Simulation summary

CaIn3Bi2 in C2/c, (110) surface, 11.2 Å film by GGA-PBEsol → surface energy 0.43 J/m2
B₂IrNi₃(110) in #12, 10.1 Å thick by r²SCAN+rVV10 → surface energy 2.83 J/m2
BrF₂KPb(110) in #63, 10.8 Å thick by GGA-PBEsol → surface energy 0.25 J/m2
BiNa₃(101̄1) in #165, 10.3 Å thick by HSE → surface energy 0.42 J/m2
RbSb(001) in #19, 19.1 Å thick by SevenNet-l3i5 (machine-learned potential) → surface energy 0.07 J/m2
AlNZr₂(112̄0) in #166, 4.8 Å thick by optB88-vdW (remark: doubtful: it includes the strain energy of another functional's geometry) → surface energy 2.01 J/m2
Au₃GaSn(010) in #11, 6.3 Å thick by WC (remark: doubtful: it includes the strain energy of another functional's geometry) → surface energy 0.95 J/m2
PtPd6Au2 in C2/m, (100) surface, 12.5 Å film by HSE (remark: doubtful: it includes the strain energy of another functional's geometry) → surface energy 1.44 J/m2
Nb₅Ni(010) in #65, 13.2 Å thick by PET-OMat-S (machine-learned potential) → surface energy 2.30 J/m2
Ta₂Ti₂Zn(010) in #69, 8.7 Å thick by r²SCAN+SOC → surface energy 2.02 J/m2
MoNi₂Si₂(100) in #127, 13.4 Å thick by MACE-MPA-0 (machine-learned potential) → surface energy 2.25 J/m2
TiNbMo4Ru2 in R-3m, (11-20) surface, 4.4 Å film by HISS (remark: doubtful: it includes the strain energy of another functional's geometry) → surface energy 2.62 J/m2
CuMg₄Rh₃(100) in #139, 4.4 Å thick by SevenNet-0 (machine-learned potential) → surface energy 1.32 J/m2
CClO₂Pb(110) in #12, 8.3 Å thick by GGA-PBEsol → surface energy 0.18 J/m2
Mg₂O₈Si₃(110) in #12, 9.4 Å thick by SevenNet-l3i5 (machine-learned potential) → surface energy 1.16 J/m2
RuSb₂Y(101) in #129, 11.8 Å thick by HSE12s (remark: doubtful: it includes the strain energy of another functional's geometry) → surface energy 1.04 J/m2